Calculated properties

1. amorphous InZnO_x (In/Zn = 2/1), O atom (bonded to 1 In and 3 Zn; 3.31 Å from the defect) at an O vacancy (charge +2; the missing O was bonded to 2 In and 1 Zn; nearest metals Zn at 1.5 Å, In at 2.1 Å, Zn at 2.7 Å, In at 2.9 Å and Zn at 3.1 Å): HSE06 on r²SCAN geometries (remark: such values missed their lab check; a learned potential made the glass) ¹⁷O C_Q 2.28 MHz
2. amorphous InGaZnO_x (In/Ga/Zn molar ratio 3/2/1), O atom (bonded to 4 In; 3.04 Å from the defect) at an O vacancy (charge 0; the missing O was bonded to 2 In and 1 Ga; nearest metals In at 1.5 Å, In at 1.8 Å, Ga at 2.2 Å, In at 3.6 Å and Ga at 3.7 Å): HSE06 on r²SCAN geometries (remark: such values missed their lab check; a learned potential made the glass; the structure isn't a minimum in HSE06; the sign means little, as η is near 1) ¹⁷O C_Q 2.18 MHz